Calculated properties

* Nb2Sn (I4/mmm, No. 139), (001) surface plane, 13.6 Å film: DFT (r2SCAN) mean nearest-neighbor separation 2.849 Å, slab thickness between the outermost nuclei 11.67 Å, minimum nearest-neighbour distance 2.790 Å
* BaCa2Br6 (P-31m), (11-20) surface, 3.7 Å film: hybrid DFT (HSE06) mean nearest-neighbor separation 2.853 Å, slab thickness between the outermost nuclei 3.245 Å, minimum nearest-neighbour distance 2.810 Å
* BaGaSbF (P4/nmm, No. 129), (100) surface plane, 4.8 Å film: DFT (r2SCAN) mean nearest-neighbor separation 2.634 Å, slab thickness between the outermost nuclei 2.889 Å, minimum nearest-neighbour distance 2.507 Å
* Sr2Ag2In (C2/c, No. 15), (010) surface plane, 9.1 Å film: DFT (PBEsol) mean nearest-neighbor separation 2.954 Å, slab thickness between the outermost nuclei 7.766 Å, minimum nearest-neighbour distance 2.735 Å
* MnRuCoSn (F-43m, No. 216), (110) surface plane, 6.4 Å film: DFT (PBEsol) mean nearest-neighbor separation 2.504 Å, slab thickness between the outermost nuclei 4.835 Å, minimum nearest-neighbour distance 2.423 Å
* Y2RhAl4Ge2 (I4/mmm, No. 139), (100) surface plane, 6.2 Å film: DFT (r2SCAN) mean nearest-neighbor separation 2.636 Å, slab thickness between the outermost nuclei 4.332 Å, minimum nearest-neighbour distance 2.417 Å
* YGe (I4_1/amd, No. 141), (001) surface plane, 5.3 Å film: DFT (r2SCAN) mean nearest-neighbor separation 2.931 Å, slab thickness between the outermost nuclei 2.790 Å, minimum nearest-neighbour distance 2.931 Å
* SiO2, film with its surfaces parallel to the (10-11) planes, about 14 Å thick, with Se for the outermost O: DFT (PBEsol) mean nearest-neighbor separation 1.671 Å, vertical height h between the lowest and highest atoms 13.55 Å, nearest-neighbour separation between a substitutional atom and the host film 2.436 Å
* CdZn2O3 (Cc, No. 9), (010) surface plane, 10.1 Å film: hybrid DFT (HSE06) mean nearest-neighbor separation 1.964 Å, slab thickness between the outermost nuclei 8.403 Å, minimum nearest-neighbour distance 1.856 Å
* Hg2ZnSeTe2 (Cm, No. 8), (010) surface plane, 4.4 Å film: DFT (r2SCAN) mean nearest-neighbor separation 2.541 Å, slab thickness between the outermost nuclei 2.873 Å, minimum nearest-neighbour distance 2.400 Å
* zircon-type YCrO4, (110) surface plane, 7.5 Å film: DFT (r2SCAN) mean nearest-neighbor separation 1.798 Å, slab thickness between the outermost nuclei 7.025 Å, minimum nearest-neighbour distance 1.670 Å
* Hf2Sn3S9Se (Cm, No. 8), 2D sheet, 2 layers: r²SCAN+D3(BJ) mean nearest-neighbor separation 2.557 Å, vertical height h between the lowest and highest atoms 9.235 Å, mean spacing of neighbouring layers 6.019 Å
* Y6Rh5Pd (Cmmm, No. 65), (010) surface plane, 14.4 Å film: DFT (r2SCAN) mean nearest-neighbor separation 2.896 Å, slab thickness between the outermost nuclei 12.30 Å, minimum nearest-neighbour distance 2.777 Å
* AgBr3 (R-3m, No. 166), (11-20) surface plane, 6.3 Å film: DFT (r2SCAN) mean nearest-neighbor separation 2.601 Å, slab thickness between the outermost nuclei 4.328 Å, minimum nearest-neighbour distance 2.538 Å
* La3Pd2Au3 (Cmcm), (010) surface, 10.5 Å film: DFT (r2SCAN) mean nearest-neighbor separation 2.849 Å, slab thickness between the outermost nuclei 8.483 Å, minimum nearest-neighbour distance 2.720 Å
* Sc2Te3 (Immm, No. 71), (010) surface plane, 8.7 Å film: hybrid DFT (HSE06) mean nearest-neighbor separation 2.853 Å, slab thickness between the outermost nuclei 6.991 Å, minimum nearest-neighbour distance 2.779 Å